r²SCAN gives a PKA on the O sublattice of Hf1 O2 (baddeleyite-type monoclinic cell, a < b < c, β = 99°, recoil atom bonded to 4 Hf, 192-atom supercell at 0 K, PKA direction [1 0.58 -0.25], 31° off the direction to a bonded neighbour, impact parameter 1.0 Å to the O atom 2.8 Å ahead, single trajectory, PKA energy 35.7 eV) (remark: not checked against measurements) a potential energy over the perfect crystal's (at the trajectory's highest frame) of 25.94 eV.

r²SCAN+rVV10 predicts that P42/nmc-phase Hf0.5Zr0.5O2 whose cation sites are 6.25% Er and whose O sites are 1.56% vacant, the vacancies compensating the dopant (epitaxially strained to the (111) plane of the polar phase at -2% biaxial strain, in its own lowest-energy orientation, single Hf15Zr15Er2O63 SQS) (remark: this method missed its lab check; the tetragonal cell is distorted, and is tetragonal only on average) has an energy relative to the polar Pca21 film of -1.1 meV per formula unit.